Computed values

TaNbN2 (Imm2), 1 + 1 superlattice | MACE-MPA-0 (machine-learned potential) | θD from the mean sound velocity 534.1 K
BaSrCuO2Te (P4mm, no. 99), (1,1) superlattice | r²SCAN+D3(BJ) | average DOS within approximately ±0.4 eV of the Fermi level 0.275 states/eV per atom
Cd3ZnS2TeSe (Pm, no. 6), (2,2) superlattice | GGA-PBE | mean bond length at the Se site for 4-fold coordination 2.621 Å | mean bond length at the Te site for 4-fold coordination 2.748 Å
HfVRe (Imma, no. 74) | BLYP | average DOS within approximately ±0.4 eV of the Fermi level 0.660 states/eV per atom
MnFeCo2Pt2Ni2 (Pmmm, no. 47), (1,1) superlattice | r²SCAN | total magnetic moment per atom 1.57 μB/atom
InGaAsP (Pmm2, no. 25), (3,3) superlattice | GFN1-xTB (tight binding) | volume 24.6 Å³/atom
Mn2AsP (P21/c), 2 + 2 superlattice | WC | average DOS within approximately ±0.4 eV of the Fermi level 0.613 states/eV per atom | electron spin polarization in an energy window around EF -37.41 % | maximum spin magnetic moment on a single atom 1.574 Bohr magnetons
PdRh (P4/mmm), 1 + 1 superlattice | r²SCAN+rVV10 | volume 14.2 Å³/atom
Ba2ZrTiO6 (P4/mmm, no. 123), (2,2) superlattice | r²SCAN | density ρ 6.112 g/cc | mean nearest-neighbor separation 2.191 Å | cell parameter a 4.118 Å | c 16.34 Å | mean bond length at the Ti site for 6-fold coordination 2.022 Å | mean bond length at the Zr site for 6-fold coordination 2.084 Å
GaS, atomically thin sheet, parallel-stacked bilayer, S on top of S | r²SCAN+D3(BJ) | calculated band gap Eg 2.55 eV
V3Mn3SnPb (P-6m2, no. 187), (1,1) superlattice | GGA-PBEsol | density ρ 9.249 g/cc | mean nearest-neighbor separation 2.522 Å | cell parameter a 5.595 Å | c 4.263 Å | mean bond length at the Sn site for 12-fold coordination 2.803 Å | mean bond length at the Pb site for 12-fold coordination 2.810 Å
Cs2AgAuO2 (C2/m, no. 12), (1,1) superlattice | GGA-PBEsol | highest zone-center phonon frequency of the computed cell 524.6 cm⁻¹